DFT results

- spinel ZnCr2O4, gap: own, wavelength: 263, period: 136, width: 41, height: 204: Meep, on r2SCAN wire-grid extinction ratio at 263 nm 8.9 dB, wire-grid transmittance at 263 nm 47 %